Calculations on orthorhombic SrPdH4 (Immm, #71) with vdW-DF2 yield a direction-averaged hole mass m_h (harmonic mean) of 0.840 m₀, a G_H of 10.86 GPa, an aggregate Young's modulus Y (VRH) of 29.63 GPa, a Poisson's ratio from the Hill-averaged bulk and shear moduli of 0.364 and a polycrystalline longitudinal sound velocity of 3.500 km s⁻¹.
With DFT (PBEsol), we obtain for Cs2CuAuBr6 (I4/mmm) (remark: without LO-TO splitting) a highest-frequency Γ mode without LO–TO splitting of 296 1/cm.
With PBEsol+SOC, we obtain for tetragonal BaAl2S4 (I422, #97) a bulk modulus B of 36 GPa.
With DFT (PBEsol), we obtain for tetragonal Y2BiO2 (I4/mmm, #139) (under uniaxial strain of +4.5% in the [100] direction) a cell volume per atom of 19.9 Å³ per atom.
Calculations on ZrTa2NbSi2 (Cm) with r2SCAN+SOC yield a mean density of states in a window of roughly ±0.2 eV centred on E_F of 0.580 states/eV per atom.
With SevenNet-l3i5+D3(BJ) (machine-learned potential), we obtain for trigonal RbK2I3 (P-3m1, #164) a bulk modulus B of 12 GPa.
With PET-OMat-S+D3(BJ) (machine-learned potential), we obtain for cubic CsSrIrH6 (F-43m, #216) (remark: without LO-TO splitting) a highest-frequency Γ mode without LO–TO splitting of 1990 1/cm.
With PET-OMat-S (machine-learned potential), we obtain for tetragonal Ba2PtH4 (I4/mmm, #139) (remark: without LO-TO splitting) a highest-frequency Γ mode without LO–TO splitting of 1926 1/cm.
Calculations on HfPtAg (I4mm) with DFT-LDA yield a formation enthalpy of -0.72 eV per atom.
Calculations on tetragonal CaZnAl6 (P4/mmm, #123) with DFT (PBEsol) yield a formation enthalpy of -0.08 eV per atom.
With DFT (PBEsol), we obtain for CsCl-type CoSi (Pm-3m) (-1.5% biaxial strain in the (001) plane) a cell volume per atom of 10.5 Å³ per atom.
Calculations on triclinic NaAg2BiBr3Cl3 (P1, #1) with DFT-LDA yield a ΔH_mix relative to NaAg2BiBr6 (R3) and NaAg2BiCl6 (R3) of 4.962 meV per atom.
With HSE06 hybrid DFT, we obtain for tetragonal LaPdGe2Si (I4mm, #107) (+1% (100) biaxial strain) a cell volume per atom of 19.6 Å³ per atom.
Calculations on tetragonal Hg3Zn2Te5 (I-4m2, #119) with DFT-LDA yield a formation enthalpy of -0.24 eV per atom.
With DFT-LDA, we obtain for Al3AsSb2 (Imm2) a direction-averaged hole mass m_h (harmonic mean) of 0.206 m₀, a G_H of 35.20 GPa, an aggregate Young's modulus Y (VRH) of 88.66 GPa, a Poisson's ratio from the Hill-averaged bulk and shear moduli of 0.260 and an empirical-model Hv of 5.315 GPa.
With HSE12s, we obtain for tetragonal TaNbNi2 (P4/mmm, #123) a calculated band gap of 0.00 eV.